Computed values

According to transition-state theory on r²SCAN+rVV10, the reaction TiI4 → TiI3* + I* at a full inhibitor layer of aniline (bound by aniline → C6H6N* + ½ H2; 1.9 per nm²) on bare Ru(0001) (1.57 nm² cell, gas at 10 Pa) (remark: not checked against measurements; from a constrained structure, not a true saddle; other bonds change too; the inhibitors move aside, over an unknown barrier; with estimated vibrations) has a log10 of the net rate per site in s⁻¹, ignoring competing reactions (250 °C) of 4.0, a log10 of the net rate per site in s⁻¹, ignoring competing reactions (400 °C) of 3.9 and a log10 of the net rate per site in s⁻¹, ignoring competing reactions (550 °C) of 3.9.
According to transition-state theory on optB88-vdW//r²SCAN+rVV10, the reaction OH* + Hhfac → hfac* + H2O (Hhfac = hexafluoroacetylacetone (enol)) on amorphous HfO2 with 6.7 OH per nm² (1.19 nm² cell, gas at 10 Pa) (remark: r2SCAN+rVV10 missed its lab check on sticking probabilities; one patch of a glass that a learned potential made; other bonds change too) has a log10 of the net rate per site in s⁻¹, ignoring competing reactions (250 °C) of 4.2, a log10 of the net rate per site in s⁻¹, ignoring competing reactions (350 °C) of 4.1 and a log10 of the net rate per site in s⁻¹, ignoring competing reactions (450 °C) of 4.0.
According to r²SCAN+rVV10, the reaction Hf(NMe2)4 → C8H23HfN4* + H* (by C-H scission; Hf(NMe2)4 = tetrakis(dimethylamido)hafnium) at a full inhibitor layer of ethanol (bound by EtOH → C2H5O* + H*; 5.1 per nm²), less one molecule per cell, on bare C54-TiSi2(001) slab (1.57 nm² cell) (remark: not checked against measurements; a lower path may exist; the inhibitors move aside, over an unknown barrier; the slab has a lower form) has a transition-state energy (relative to the separated reactants) of 0.93 eV, an activation barrier (from the adsorbed state) of 1.75 eV and a shift of the transition-state energy by the inhibitor (inhibited less uninhibited surface, each at its best site) of 3.38 eV.
At the transition-state theory on HSE06-D3(BJ)//r²SCAN+rVV10 level, the reaction O-H* + MoO2Cl2 → O-MoO2Cl* + HCl on Si0.5Ge0.5(100) terminated with OH on the Si atom and H on the Ge atom of every dimer, on alternate sides of the row (1.22 nm² cell, gas at 10 Pa) (remark: r2SCAN+rVV10 missed its lab check on sticking probabilities; a lower, reacted state exists; one random arrangement of the alloy) shows a log10 of the net rate per site in s⁻¹, ignoring competing reactions (150 °C) of 3.6, a log10 of the net rate per site in s⁻¹, ignoring competing reactions (250 °C) of 2.8, a log10 of the net rate per site in s⁻¹, ignoring competing reactions (350 °C) of 2.2 and a log10 of the net rate per site in s⁻¹, ignoring competing reactions (450 °C) of 1.8.
According to ωB97M-V//r²SCAN+rVV10, the reaction Co(C5H5)* + H2 → CoH(C5H5)* + H* (with that H on an atom that held the fragment) on methylated amorphous SiO2 (a model of SiOCH), with 2.8 Si-CH3 and 1.4 OH per nm², carrying the product of O-H* + CoCp2 → O-Co(C5H5)* + CpH (1.45 nm² cell) (remark: not checked against measurements; one patch of a glass that a learned potential made; the precursor's own reaction is doubtful; the slab may have a lower form) has a reaction energy (from the separated reactants to the adsorbed products, with the surface annealed) of 0.57 eV.
According to RPBE//r²SCAN+rVV10, the reaction C2H5* + H2 → C2H6 + H* at a full inhibitor layer of iodoethane (bound by EtI → C2H5* + I*; 2.6 per nm²) on bare (110) face of molybdenum (1.54 nm² cell) (remark: r2SCAN+rVV10 missed its lab check on layers' densities and losses; a lower path may exist; the saddle may be that of another motion) has an activation barrier (from the adsorbed state) of 0.74 eV, a transition-state energy (relative to the separated reactants) of 0.76 eV and a largest barrier from a minimum on the path itself of 1.26 eV.
According to transition-state theory on HSE06-D3(BJ)//r²SCAN+rVV10, the reaction MoOCl3* + H2 → MoHOCl2* + HCl on amorphous TiO2 with an OH density of 4.1 per nm², holding the product of O-H* + MoOCl4 → O-MoOCl3* + HCl (1.46 nm² cell, gas at 10 Pa) (remark: not checked against measurements; an unconfirmed saddle; one patch of a glass that a learned potential made; with estimated vibrations) has a Arrhenius activation energy of the reaction from the adsorbed state (250 °C) of 0.67 eV, a log10 of the rate constant of the reaction from the adsorbed state in s⁻¹ (250 °C) of 5.0, a log10 of the reverse rate constant in s⁻¹ (250 °C) of 11.2 and a log10 of the reaction probability per collision (250 °C) of -8.0.
At the transition-state theory on rev-vdW-DF2//r²SCAN+rVV10 level, the reaction MoO2Cl2 → MoO2Cl2* (between the inhibitors) at a full inhibitor layer of 3-hexyne (bound by hexyne + H* → C6H11*; 2.8 per nm²), less one molecule per cell, on OH-covered wurtzite CoO(0001) (5.7 bridging OH/nm²) as a model for the native oxide on Co (1.40 nm² cell, gas at 10 Pa) (remark: not checked against measurements; a lower path may exist; a surface atom is drawn up, over an unknown barrier; from a constrained structure, not a true saddle; the reference layer relaxed to a lower form; the top may be a constrained point on the way into the layer; this method nearly closes the oxide's gap; with estimated vibrations) shows a log10 of the net rate per site in s⁻¹, ignoring competing reactions (250 °C) of -4.6, a log10 of the net rate per site in s⁻¹, ignoring competing reactions (400 °C) of -1.1 and a log10 of the net rate per site in s⁻¹, ignoring competing reactions (550 °C) of -2.5.
According to r²SCAN+rVV10, the reaction TaCl5 → TaCl4* + Cl* at a full inhibitor layer of butanethiol (bound by BuSH → C4H9S* + ½ H2; 6.1 per nm²) on bare (110) face of tungsten (1.48 nm² cell) (remark: not checked against measurements; a higher saddle may lie on the way; an unconfirmed saddle; the inhibitors move aside, over an unknown barrier) has a transition-state energy (relative to the separated reactants) of 2.13 eV and an activation barrier (from the adsorbed state) of 2.81 eV.
According to rev-vdW-DF2//r²SCAN+rVV10, the reaction Ru(cymene)(chd·H)* + H2 → Ru(chd·H)(H2)* + cymene (with the co-reactant's H-H bond parted) on Ru(cymene)(chd)-dosed a-Ta2O5, 4.7 OH/nm², i.e. O-H* + Ru(cymene)(chd) → O-Ru(cymene)(chd·H)* (1.27 nm² cell) (remark: not checked against measurements; one patch of a glass that a learned potential made; the slab has a lower form) has a reaction energy (from the separated reactants to the adsorbed products) of 0.12 eV, a reaction energy (from the separated reactants to the separated products) of 1.01 eV and a desorption energy of the gaseous product of 0.89 eV.
According to optB88-vdW//r²SCAN+rVV10, the reaction Mo(PhEt)* + H2 → Mo(H2)* + PhEt (with the co-reactant's H-H bond parted) on hydroxylated monoclinic ZrO2(-111), with 4.5 bridging OH per nm², carrying the product of Mo(PhEt)2 → Mo(PhEt)* + PhEt (1.33 nm² cell) (remark: not checked against measurements; a lower path may exist; a spin crossing wasn't calculated; the precursor's own reaction is doubtful; the products lie above the transition state; the saddle covers only an earlier part of the step) has a transition-state energy (relative to the separated reactants) of 0.08 eV.
According to optB88-vdW//r²SCAN+rVV10, the reaction Si2Cl6 → Si2Cl5* + Cl* at a full inhibitor layer of aniline (bound by aniline → C6H6N* + ½ H2; 5.4 per nm²) on bare (111) face of copper (1.48 nm² cell) (remark: not checked against measurements; a surface atom is drawn up, over an unknown barrier; from a constrained structure, not a true saddle; its electronic state is in doubt) has a transition-state energy (relative to the separated reactants) of 3.27 eV, an activation barrier (from the adsorbed state) of 3.78 eV and a shift of the transition-state energy by the inhibitor (inhibited less uninhibited surface, each at its best site) of 3.14 eV.
At the rev-vdW-DF2//r²SCAN+rVV10 level, bis(ethylcyclopentadienyl)ruthenium adsorbed on a full inhibitor layer of butanethiol (bound by BuSH + OH* → C4H9S* + H2O; 3.8 per nm²) on disordered RuO2 layer on Ru(0001), with 3.8 OH per nm² (a model of ruthenium's native oxide) (1.57 nm² cell) (remark: not checked against measurements; its electronic state is in doubt; one patch of a glass that a learned potential made) shows a molecular adsorption energy (negative if bound) of -0.60 eV.
According to rev-vdW-DF2//r²SCAN+rVV10, the reaction O-[C3H9Si]* + MoCl5 → O-MoCl4* + [C3H9Si]Cl at a full inhibitor layer of (dimethylamino)trimethylsilane (bound by SiMe3(NMe2) + H* → SiC3H9* + C2H7N; 2.7 per nm²) on amorphous MoO3 slab with a surface OH density of 4.1 per nm², modeling the native oxide on molybdenum (1.46 nm² cell) (remark: not checked against measurements; an unconfirmed saddle; one patch of a glass that a learned potential made) has a transition-state energy (relative to the separated reactants) of 2.12 eV and an activation barrier (from the adsorbed state) of 2.72 eV.
According to RPBE//r²SCAN+rVV10, the reaction Hf(NEtMe)4 → Hf(NEtMe)3* + NEtMe* (Hf(NEtMe)4 = tetrakis(ethylmethylamido)hafnium) on pristine cubic TaN(100), distorted (1.54 nm² cell) (remark: r2SCAN+rVV10 missed its lab check on barriers; a structure isn't fully relaxed; an approximate top, which may be no true saddle; its electronic state is in doubt; the ideal slab's distortion is peculiar to this cell) has an activation barrier (from the adsorbed state) of 0.40 eV and a transition-state energy (relative to the separated reactants) of 0.82 eV.
At the HSE06-D3(BJ)//r²SCAN+rVV10 level, the reaction N-[C6H12BO2]* + HfCl4 → N-HfCl3* + [C6H12BO2]Cl at a full inhibitor layer of pinacolborane (bound by HBpin + H* → BC6H12O2* + H2; 1.7 per nm²) on amorphous Si3N4, surface groups: 4.3 NH2/nm² + 4.3 NH/nm² (1.16 nm² cell) (remark: not checked against measurements; an unconfirmed saddle; its edge-sharing tetrahedra may be unusually reactive; one patch of a glass that a learned potential made; the slab has a lower form) shows a transition-state energy (relative to the separated reactants) of -0.12 eV and an activation barrier (from the adsorbed state) of 1.76 eV.
At the transition-state theory on r²SCAN+rVV10 level, the reaction CHO2* + H2 → HCOOH + H* at a full inhibitor layer of HCOOH (bound by HCOOH → CHO2* + ½ H2; 5.6 per nm²) on bare TiN(100) (1.78 nm² cell, gas at 10 Pa) (remark: this method missed its lab check on layers' densities and losses; a higher saddle may lie on the way) shows a Arrhenius activation energy of the reaction from the adsorbed state (250 °C) of 1.95 eV, a log10 of the prefactor of the reaction from the adsorbed state in s⁻¹ (250 °C) of 10.4, a log10 of the rate constant of the reaction from the adsorbed state in s⁻¹ (250 °C) of -8.4, a log10 of the reverse rate constant in s⁻¹ (250 °C) of 10.7 and a log10 of the reaction probability per collision (250 °C) of -25.5.
According to HSE06-D3(BJ)//r²SCAN+rVV10, the reaction O-[C3H9Si]* + Hf(NMe2)4 → O-Hf(NMe2)3* + [C3H9Si]NMe2 (Hf(NMe2)4 = tetrakis(dimethylamido)hafnium) at a full inhibitor layer of (dimethylamino)trimethylsilane (bound by SiMe3(NMe2) + H* → SiC3H9* + C2H7N; 3.4 per nm²), less one molecule per cell, on Si(100)-(2×1) with one Si–OH and one Si–H per dimer and all Si–OH sites along the same edge of the row (1.18 nm² cell) (remark: not checked against measurements) has a reaction energy (from the separated reactants to the adsorbed products) of 0.37 eV.
At the r²SCAN+rVV10 level, the reaction Hf(NMe2)4 → Hf(NMe2)3* + NMe2* (Hf(NMe2)4 = tetrakis(dimethylamido)hafnium) at a full inhibitor layer of acetic acid (bound by AcOH → C2H3O2* + ½ H2; 7.2 per nm²) on bare (111) face of platinum (1.67 nm² cell) (remark: not checked against measurements; a surface atom is drawn up, over an unknown barrier; from a constrained structure, not a true saddle; the inhibitors move aside, over an unknown barrier) shows a transition-state energy (relative to the separated reactants) of 2.09 eV, an activation barrier (from the adsorbed state) of 2.66 eV and a shift of the transition-state energy by the inhibitor (inhibited less uninhibited surface, each at its best site) of 5.47 eV.
According to r²SCAN+rVV10, the reaction [C4H9S]* + Hf(NMe2)4 → NMe2* + [C4H9S]Hf(NMe2)3 (Hf(NMe2)4 = tetrakis(dimethylamido)hafnium) at a full inhibitor layer of butanethiol (bound by BuSH + OH* → C4H9S* + H2O; 5.8 per nm²) on (0001) facet of hexagonal La2O3 bearing 10.0 hydroxyl (OH) groups per square nanometer (1.20 nm² cell) (remark: not checked against measurements; from a constrained structure, not a true saddle; the slab has a lower form; the surface has many forms, and lower ones may exist) has a transition-state energy (relative to the separated reactants) of 8.73 eV and an activation barrier (from the adsorbed state) of 9.36 eV.
According to transition-state theory on rev-vdW-DF2//r²SCAN+rVV10 (no better than guessing on published processes), the initial uptake of MoF6 with no inhibitor on TiN(111), with a full layer of NH in the places of the next N versus amorphous Si3N4 with 4.3 NH2 and 4.3 NH per nm² (precursor at 10 Pa) (remark: this method missed its lab check on sticking probabilities; first steps on ideal surfaces, not a film's selectivity; one patch of a glass that a learned potential made; the slab has a lower form; this approach missed its lab check on selectivity; uptake on NH-covered TiN may be too high) has a log10 of the uptake rate on NH-covered TiN over that on Si3N4 (550 °C) of -1.7.
At the transition-state theory on optB88-vdW//r²SCAN+rVV10 level, the reaction [C6H7N]* + HfCl4 → [C6H7N]·HfCl4 at a full inhibitor layer of aniline (bound by aniline → aniline*; 0.9 per nm²) on amorphous Al2O3 surface with 7.2 F atoms per nm² (1.11 nm² cell, gas at 10 Pa) (remark: not checked against measurements; no saddle was found; one patch of a glass that a learned potential made; the products lie above the transition state; the slab has a lower form; with estimated vibrations) shows a log10 of the net rate per site in s⁻¹, ignoring competing reactions (150 °C) of -10.9, a log10 of the net rate per site in s⁻¹, ignoring competing reactions (250 °C) of -6.6 and a log10 of the net rate per site in s⁻¹, ignoring competing reactions (350 °C) of -4.7.
At the HSE06-D3(BJ)//r²SCAN+rVV10 level, the reaction C6H11* + H2O → C6H12O + H* at a full inhibitor layer of 3-hexyne (bound by hexyne + H* → C6H11*; 2.7 per nm²) on W native oxide, modeled as a-WO3 with 4.1 OH/nm² (1.46 nm² cell) (remark: r2SCAN+rVV10 missed its lab check on layers' densities and losses; an approximate top, which may be no true saddle; one patch of a glass that a learned potential made) shows an activation barrier (from the adsorbed state) of 2.50 eV and a transition-state energy (relative to the separated reactants) of 2.18 eV.
At the optB88-vdW//r²SCAN+rVV10 level, H2 adsorbed on AlN(0001), with NH2 on three in four of the top Al atoms and NH3 on the rest, carrying the product of Ru(PhEt)(Et-chd) → Ru(PhEt)* + Et-chd (1.00 nm² cell) (remark: not checked against measurements; includes a rearrangement of the surface; the polar slab has an unscreened field; the precursor's own reaction is doubtful) shows a molecular adsorption energy (negative if bound) of -0.18 eV.
At the optB88-vdW//r²SCAN+rVV10 level, the reaction RuO4 → Ru* + O* + O* + O* + O* (in which further bonds part too) on bare (110) face of tantalum (1.23 nm² cell) (remark: r2SCAN+rVV10 missed its lab check on barriers; a higher saddle may lie on the way; a structure isn't fully relaxed; other bonds change too) shows a transition-state energy (relative to the separated reactants) of -12.89 eV and a largest barrier from a minimum on the path itself of 0.00 eV.
According to transition-state theory on HSE06-D3(BJ)//r²SCAN+rVV10, the reaction O-H* + MoOCl4 → O-MoCl4(OH)* on hydroxylated rutile SnO2(110) (4.7 terminal and 4.7 bridging OH per nm²) (1.29 nm² cell, gas at 10 Pa) (remark: r2SCAN+rVV10 missed its lab check on sticking probabilities; a lower, reacted state exists; includes a surface proton's move; other bonds change too; sensitive to the slab's thickness; the product can fall back, so it assumes a further step that takes 1 s; the saddle may be that of another motion; with estimated vibrations) has a log10 of the net rate per site in s⁻¹, ignoring competing reactions (150 °C) of -10.7, a log10 of the net rate per site in s⁻¹, ignoring competing reactions (250 °C) of -8.8, a log10 of the net rate per site in s⁻¹, ignoring competing reactions (350 °C) of -9.1 and a log10 of the net rate per site in s⁻¹, ignoring competing reactions (450 °C) of -9.8.
According to transition-state theory on optB88-vdW//r²SCAN+rVV10, the reaction [C2H5O]* + HfCl4 → Cl* + [C2H5O]HfCl3 at a full inhibitor layer of ethanol (bound by EtOH → C2H5O* + ½ H2; 5.4 per nm²) on bare (0001) face of cobalt (1.47 nm² cell, gas at 10 Pa) (remark: not checked against measurements; a lower path may exist; from a constrained structure, not a true saddle; the top may be a constrained point on the way into the layer; with estimated vibrations) has a log10 of the rate constant of the reaction from the adsorbed state in s⁻¹ (250 °C) of 4.1 and a log10 of the reaction probability per collision (250 °C) of -8.8.